DFT results

Within PBEsol, PbHg2MgTeS3 (P1, No. 1) (remark: doubtful: the cell and its end members may not have kept one structure) is found to have a ΔH_mix relative to PbHg2MgTe4 (I-4) and PbHg2MgS4 (I-4) of -15.47 meV/atom.